First-principles data

At the RPBE level, the (10-11) surface of rhombohedral Bi in R-3m (15.1 Å film) (remark: doubtful) shows a DOS within ~0.2 eV of EF of 0.208 states/eV per atom.

At the LDA level, CoRuGeSi(001) in P2_1 (4.7 Å thin film) shows a DOS within ~0.2 eV of EF of 1.002 states/eV per atom, a degree of spin polarisation around EF of -13.61 % and a max. atomic spin moment ms of 0.661 μ_B.

At the r²SCAN level, WGeSi in Cmcm shows a DOS within ~0.2 eV of EF of 0.126 states/eV per atom.

At the PBE+D3(BJ) level, Sn2VSSe5 in Cm shows a DOS within ~0.2 eV of EF of 0.307 states/eV per atom.

According to optB88-vdW, Pd2SrAs2(100) in I4/mmm (4.4 Å thin film) has a DOS within ~0.2 eV of EF of 0.414 states/eV per atom.

At the GGA-PBEsol level, a film with its surfaces parallel to the (100) planes of Al3CuLa (thickness ≈ 8 Å, Ni substituted for the outermost Cu) shows a DOS within ~0.2 eV of EF of 0.689 states/eV per atom.

According to GGA-PBE, InBP2 in R3m has a DOS within ~0.2 eV of EF of 0.078 states/eV per atom.

At the GGA-PBE level, α-Sn in Fd-3m (remark: doubtful) shows a DOS within ~0.2 eV of EF of 0.078 states/eV per atom.